Simulation summary

Within r²SCAN with spin–orbit coupling, RbSr2SbO5 (space group Immm) is found to have a spin-splitting energy ΔE (VB) of 0.00 meV, a coefficient α of the SOC-induced valence-band spin splitting of 0.00 eV Å, a conduction-band spin splitting of 0.00 meV and a CB spin-splitting coefficient α of 0.00 eV Å. rhombohedral SrSnB2S6 (space group R-3) was studied in r²SCAN with spin–orbit coupling, where its spin-splitting energy ΔE (VB) equals 0.00 meV, its coefficient α of the SOC-induced valence-band spin splitting equals 0.00 eV Å, its conduction-band spin splitting equals 0.00 meV and its CB spin-splitting coefficient α equals 0.00 eV Å. monoclinic Ga2GeCl8 (space group C2/m) was studied in r²SCAN with spin–orbit coupling, where its spin-splitting energy ΔE (VB) equals 0.00 meV, its coefficient α of the SOC-induced valence-band spin splitting equals 0.00 eV Å, its conduction-band spin splitting equals 0.00 meV and its CB spin-splitting coefficient α equals 0.00 eV Å. orthorhombic CaPdP2O7 (space group Imma) was studied in r²SCAN with spin–orbit coupling, where its spin-splitting energy ΔE (VB) equals 0.00 meV, its coefficient α of the SOC-induced valence-band spin splitting equals 0.00 eV Å, its conduction-band spin splitting equals 0.00 meV and its CB spin-splitting coefficient α equals 0.00 eV Å.